DFT-PBEsol gives the (100) surface of ScRhCuSi2 (I-4m2) (5.7 Å film) an E_surf of 1.98 J/m^2.

DFT-PBEsol gives neutral antisite yttrium on the tellurium sublattice (YTe) (next to 4 Sr and 2 Y) in tetragonal Sr4YTe5 (#87) (30-atom cell, from the pure elements) a defect formation enthalpy ΔHf of 7.08 eV.

DFT-HSE06 predicts that a cadmium-for-indium substitution (CdIn) in tetragonal LaPd9In2 (#123) (1 in 4) has a substitution energy E_sub of 0.99 eV.

optB88-vdW predicts that orthorhombic Mn2CoNi3Au2N (#42) (remark: doubtful: it includes the strain energy of another functional's geometry) has a ΔHf of -0.09 eV/atom.

DFT-HSE06 gives the (001) facet of tetragonal SrPd4Si2 (#136) (7.5 Å film) (remark: doubtful: it includes the strain energy of another functional's geometry) an E_surf of 1.30 J/m^2.

DFT-PBEsol gives a platinum-for-tin substitution (PtSn) in tetragonal Sr2SnO4 (#138) (1 in 4) a substitution energy E_sub of 3.61 eV.

DFT-HSE06 predicts that the (10-10) facet of trigonal NbW2 (#164) (7.8 Å film) (remark: doubtful: it includes the strain energy of another functional's geometry) has an E_surf of 3.57 J/m^2.

DFT-PBEsol gives rhombohedral NaAgF2 (#166) a ΔHf of -1.80 eV/atom.

mBEEF predicts that Hf2ZrN (C2/m) has an electronic DOS in a window of about ±0.4 eV centered on the Fermi energy of 0.670 states/eV per atom.

DFT-PBEsol gives neutral antisite zirconium on the ruthenium sublattice (ZrRu) in cubic ScZrRu2 (#225) (32-atom cell, from the pure elements) a defect formation enthalpy ΔHf of 2.38 eV.

DFT-r2SCAN predicts that a neutral Sr-on-Ac antisite in SrAc2S2H4 (I4/mmm) (45-atom cell) has a calculated largest Eg near the Fermi energy of 1.784 eV and a calculated highest occupied to lowest unoccupied eigenvalue gap of 0.000 eV.

AM05 predicts that the (11-20) facet of rhombohedral SrAu3 (#166) (9.3 Å film) has an electronic DOS in a window of about ±0.2 eV centered on the Fermi energy of 0.292 states/eV per atom.

SCAN+rVV10 predicts that tetragonal LiAl2In3S4Se4 (#81) (remark: doubtful: it includes the strain energy of another functional's geometry) has a ΔHf of -0.95 eV/atom.

DFT-r2SCAN gives a neutral gallium vacancy defect (VGa) in rhombohedral In4Ga3Sb7 (#146) (28-atom cell) a calculated largest Eg near the Fermi energy of 0.218 eV and a calculated highest occupied to lowest unoccupied eigenvalue gap of 0.000 eV.

SevenNet-l3i5 (machine-learned potential) predicts that Ti4VN4 (I4/m) has a lowest zone-center optical phonon frequency (negative if imaginary) of 196.6 cm^-1.

DFT-PBEsol gives Ca3CoMnO6 (R-3c) a max. atomic spin moment ms of 2.568 Bohr magnetons.